According to GGA-PBEsol, LiFePb₂O₆ (space group #87) has a volume of 10.8 Å³ per atom.